Calculated properties

Ga5HfMg2 (space group C2/m), tin replacing gallium (next to 8 Ga and 4 Hf), substituted fraction x = 1/20
functional: HSE06
remark: doubtful: it includes the strain energy of another functional's geometry
substitutional energy: 0.7 eV

NiTaTe2 (space group Pmna)
functional: vdW-DF-C09
electronic DOS in a window of about ±0.4 eV centered on the Fermi energy: 0.468 states/eV per atom

AgIn4 (space group I4/m)
functional: HSE06
calculated band gap Eg: 0.0 eV

Ba2LaO6Ta (space group R-3), cadmium replacing lanthanum, substituted fraction x = 1/4
functional: mBEEF
remark: doubtful
net spin magnetisation per cell: 0.998 Bohr magnetons

Ti2ZnAl (space group P4/mmm), (110) surface, 3.9 Å film
functional: r2SCAN
work function Φ: 3.8 eV

C6Mo3TaTi4 (space group P1)
functional: PET-MAD-S 1.6 (machine-learned potential)
polycrystalline shear wave velocity: 3.813 km s⁻¹
Debye characteristic temperature from elastic data: 556.5 K

ZrNi2Zn3 (space group P6/mmm)
functional: PBEsol
electronic DOS in a window of about ±0.4 eV centered on the Fermi energy: 0.582 states/eV per atom

C4TaW2Zr(010) slab (space group P21/m), 6.2 Å slab
functional: HSE06
work function Φ: 3.8 eV